Calculations on NiVO3 [Cmcm] with r²SCAN+U yield a volume of 13.7 Å³ per atom.